First-principles data

MoCoNiSi6 (I4mm) / RPBE (remark: doubtful: it includes the strain energy of another functional's geometry) / energy of formation -0.2 eV per atom
ordered Ge0.875Si0.125 (Pmm2), +3% biaxial strain in the (100) plane / Tersoff (force field) / volume 23 Å³ per atom
ordered Ge0.5Si0.5O2 (P63), at 12 GPa / WC / mean electron mass 0.52 electron masses
AlBAs2 (Amm2) / r2SCAN+rVV10 / density of states within about 0.4 eV of the Fermi level 0.283 states/eV per atom
ordered MgZr0.5Ti0.5O3 (P4/mmm) / GGA-PBE / energy of formation -2.5 eV per atom
MgO (magnesium monoxide), +1.5% uniaxial strain along [111] / B3LYP / theoretical band gap 6.5 eV [experimental value: unstrained MgO (rocksalt, Fm-3m): band gap = 7.5 eV (direct)]
K6Si2O7 (P21/c), +3% biaxial strain in the (100) plane / mBJ / theoretical smallest direct gap 6.613 eV
Al2BP3 (P3m1), on the lattice of Ga2BP3 / LDA / hole mass (harmonic mean over directions) 0.345 m_e
K2AgBr3 (P-3m1), on the lattice of K2AgCl3 / GGA-PBEsol / lowest optical phonon at the zone centre (negative if imaginary) 67.79 cm⁻¹ / mean electronic relative permittivity 3.662 / long-wavelength refractive index (mean over directions) 1.913 / birefringence (extraordinary less ordinary index) -0.106
CdTe (cadmium(II) telluride), +1.5% biaxial strain in the (001) plane / GW (G0W0@PBE) / theoretical smallest direct gap 1.200 eV [experimental value: unstrained CdTe (F-43m): band gap = 1.5 eV (bulk)]
MoSeTe (P-6m2), +1.8% shear strain between [11-20] and [1-100] / rev-vdW-DF2 / mean distance to the nearest neighbour 2.635 Å / shortest distance from Mo to its first shell of neighbours 2.557 Å / longest distance from Mo to its first shell of neighbours 2.724 Å
AsTe (Fm-3m), +1% biaxial strain in the (111) plane, other dimensions held / GGA-PBEsol (remark: doubtful) / density of states within about 0.2 eV of the Fermi level 0.550 states/eV per atom / mean Fermi velocity 14.62 10⁵ m/s
WMo (Cmme), +1% biaxial strain in the (010) plane / MACE-MPA-0 (machine-learned potential) / energy relative to the unstrained cell 4.979 meV/atom / mean in-plane stress, positive in tension 4.918 GPa
H2Sb2TiO6 (P-3m1) / LDA+U / theoretical band gap 2.4 eV
β-quartz germanium oxide / GGA-PBEsol / density 3.463 g/cm³ / lattice constant a 5.408 Å [experimental value: GeO2 (phase not stated): density = 4.228 g/cm³ (298 K)]
In4GaPAs4 (I4mm), +1.5% biaxial strain in the (001) plane / PET-OMat-S (machine-learned potential) / volume 23 Å³ per atom
B2 PdMn (Pm-3m), +3% biaxial strain in the (110) plane, other dimensions held / GGA-PBE / density of states within about 0.4 eV of the Fermi level 0.586 states/eV per atom / largest spin moment on one atom 3.901 μB [experimental value: unstrained PdMn (P4/mmm): ordered moment = 4.4 μB (for Mn, neutron diffraction)]
AlIn5N6 (Cm) / GGA-PBE / mean distance from the Al site to its 4 nearest neighbours 1.937 Å
RbLaS2 (R-3m), +2.4% biaxial strain in the (10-10) plane, other dimensions held / GGA-PBEsol / lowest optical phonon at the zone centre (negative if imaginary) 57.16 cm⁻¹ / mean electronic relative permittivity 4.707 / long-wavelength refractive index (mean over directions) 2.170
YInN2 (Cm), +2.4% biaxial strain in the (010) plane / GGA-PBEsol / hole mass (harmonic mean over directions) 0.543 m_e / mean in-plane stress, positive in tension 7.752 GPa
MgPbO2 (P4mm) / rev-vdW-DF2 / lattice constant a 3.992 Å / density 6.242 g/cm³ / mean distance to the nearest neighbour 2.104 Å
ZnSnPbCl6 (P312) / GGA-PBE / mean electron mass 0.34 electron masses
MnLi (Pm-3m) / GGA-PBE / volume 15 Å³ per atom
KY2CuS4 (Cmcm) / GGA-PBE (remark: doubtful: the differences between the cells may be largely numerical noise or rounding) / mean electron mass 0.69 electron masses